First-principles data

- Ba3Co4Al17 (Cmmm): DFT-r2SCAN density 4.01 g/cm³, energy above competing phases 30 meV/atom, cohesive energy 3.96 eV/atom, states at Fermi level 0.26 per eV per atom
- AgO3Sb (C2/m, No. 12): DFT-r2SCAN density 6.45 g/cm³, energy above competing phases 52 meV/atom